DFT results

Crystal & Space group & Functional & Result \\
\hline
Pt5SSe8Te & P3m1 & r²SCAN & density of states N(E) averaged over approximately E$_F$ ± 0.4 eV 0.249 states/eV per atom \\
CuMoRu$_5$W & Amm2 & HSE & density of states N(E) averaged over approximately E$_F$ ± 0.4 eV 0.551 states/eV per atom; mixing enthalpy with respect to Amm2 W$_2$Ru$_5$Cu and Amm2 Mo$_2$Ru$_5$Cu 0.347 meV atom⁻¹ \\